DFT results

| crystal | symmetry | theory | result |
|---|---|---|---|
| K2NdP5O15 | Cc | DFT-r2SCAN | occupation n_3p per K atom 6.0; VBM-referenced center of mass of the occupied K 3p partial DOS -10.81 eV; occupation n_5d per Nd atom 1.1; VBM-referenced center of mass of the occupied Nd 5d partial DOS -3.65 eV; occupation n_3p per P atom 1.1; VBM-referenced center of mass of the occupied P 3p partial DOS -5.56 eV |
| SrAg3Cd2 | P6/mmm, #191 | DFT-r2SCAN | occupation n_4d per Ag atom 9.9; occupied Ag 4d band center relative to the Fermi level -4.93 eV; occupation n_4d per Cd atom 10; occupied Cd 4d band center relative to the Fermi level -9.28 eV |
| Sc6Ni2As | Immm, #71 | DFT-r2SCAN | occupation n_3d per Sc atom 1.9; occupied Sc 3d band center relative to the Fermi level -1.63 eV; occupation n_3d per Ni atom 8.8; occupied Ni 3d band center relative to the Fermi level -2.44 eV; occupation n_4s per As atom 1.6; occupied As 4s band center relative to the Fermi level -11.70 eV |
| SrRh2Sb2 | I4/mmm, #139 | DFT-r2SCAN | occupation n_4d per Rh atom 8.6; occupied Rh 4d band center relative to the Fermi level -2.76 eV; occupation n_5s per Sb atom 1.6; occupied Sb 5s band center relative to the Fermi level -10.33 eV; occupation n_5p per Sb atom 3.6; occupied Sb 5p band center relative to the Fermi level -3.95 eV |
| Mg2MnWO6 | R3, #146 | r²SCAN+U | occupation n_3d per Mn atom 5.2; VBM-referenced center of mass of the occupied Mn 3d partial DOS -2.26 eV; occupation n_5d per W atom 3.0; VBM-referenced center of mass of the occupied W 5d partial DOS -5.61 eV; occupation n_2p per O atom 5.2; VBM-referenced center of mass of the occupied O 2p partial DOS -3.65 eV |
| Y6VO12 | R-3, #148 | DFT-r2SCAN | occupation n_4d per Y atom 1.2; occupied Y 4d band center relative to the Fermi level -2.40 eV; occupation n_3d per V atom 2.8; occupied V 3d band center relative to the Fermi level -3.47 eV; occupation n_2p per O atom 4.9; occupied O 2p band center relative to the Fermi level -1.82 eV |
| Sc2Ni2Cu | C2/c | DFT-r2SCAN | occupation n_3d per Sc atom 1.9; occupied Sc 3d band center relative to the Fermi level -2.20 eV; occupation n_3d per Ni atom 8.9; occupied Ni 3d band center relative to the Fermi level -2.10 eV; occupation n_3d per Cu atom 9.7; occupied Cu 3d band center relative to the Fermi level -3.31 eV |
| Sc3ZnGa3 | C2/m, #12 | DFT-r2SCAN | occupation n_4p per Ga atom 2.8; occupied Ga 4p band center relative to the Fermi level -2.43 eV |
| Ni3Pt4Sb | I4/mmm | DFT-r2SCAN | occupation n_5p per Sb atom 3.3; occupied Sb 5p band center relative to the Fermi level -5.71 eV |
| C11H20Cl3NO3 | P2_1, #4 | r²SCAN+rVV10 | occupation n_2p per C atom 2.8; VBM-referenced center of mass of the occupied C 2p partial DOS -4.32 eV; occupation n_1s per H atom 0.7; VBM-referenced center of mass of the occupied H 1s partial DOS -4.74 eV; occupation n_2p per O atom 4.7; VBM-referenced center of mass of the occupied O 2p partial DOS -2.79 eV |
| Sc4Mo2Ge3C3 | C2/c, #15 | DFT-r2SCAN | occupation n_4p per Ge atom 2.9; occupied Ge 4p band center relative to the Fermi level -3.13 eV; occupation n_2p per C atom 3.3; occupied C 2p band center relative to the Fermi level -3.57 eV |
| La4GaSbN | Cmcm | r²SCAN+rVV10 | occupation n_5d per La atom 1.9; occupied La 5d band center relative to the Fermi level -2.06 eV; occupation n_4f per La atom 0.2; occupied La 4f band center relative to the Fermi level -1.88 eV; occupation n_4s per Ga atom 1.3; occupied Ga 4s band center relative to the Fermi level -5.72 eV |